clean W(110) surface, Hf atom (bonded to 4 N) of intact adsorbed Hf(NEtMe)4, adsorption density 0.67 nm⁻² by PBEsol ΔSCF on r2SCAN+rVV10 geometries (remark: its lab check passed, but had no case like this; its calibration, in a metal, may not carry over; less sure for a transition metal in a compound) => core-level Hf 4f7/2 binding energy (from the Fermi level, calibrated to one measured line) 14.96 eV